HSE06@PBE run on NaNbS2 [P63/mmc], +1.5% biaxial strain in the (10-10) plane finished: theoretical band gap = 0.92 eV
PET-OMat-S (machine-learned potential) run on AlNbO4 [Cmmm], +2% biaxial strain in the (001) plane, other dimensions held finished: energy relative to the unstrained cell = 11.44 meV/atom, mean in-plane stress, positive in tension = 8.126 GPa